{"formula": "RuCuAl2", "sg": "P4/mmm", "case": "-1% biaxial strain in the (100) plane", "xc": "DFT (PBE)", "density of states within about 0.2 eV of the Fermi level [states/eV per atom]": 0.307, "mean Fermi velocity [10⁵ m/s]": 6.439, "energy relative to the unstrained cell [meV/atom]": 2.016, "mean in-plane stress, positive in tension [GPa]": -2.389}
{"formula": "rhombohedral PbHgSeTe", "sg": "R3m, no. 160", "xc": "DFT-LDA", "density of states within about 0.2 eV of the Fermi level [states/eV per atom]": 0.296, "mean Fermi velocity [10⁵ m/s]": 6.379}